Formula & Symmetry & System & Method & Remark & Isotropic ¹⁷O hyperfine coupling a [MHz] & Axial ¹⁷O hyperfine coupling b (A∥ = a + 2b) [MHz] & Quadrupole coupling eQVzz/h of ¹⁷O [MHz] & Net spin on the atom (in its Voronoi cell) [electrons] \\
\hline
IGZO (InGaZnO$_{4}$) & P2/m, No. 10 & F in an interstitial position adjacent to F substituting for O ($\mathrm{F_{i}}$–$\mathrm{F_{O}}$), Ga and Zn ordered in rows, charge +2, spin 1, on the O site with 2 Ga and 2 Zn at a mean 1.99 Å, about C1 symmetry, nucleus: O with 1 Ga at 1.82 Å and 2 Zn at 2.10 to 2.13 Å, 5.79 Å from the atom with the most spin & DD-PBE0 on HSE06 geometries & the defect's images may have set the spin's place & -23.6 & -39.7 & -7.24 & 0.491 \\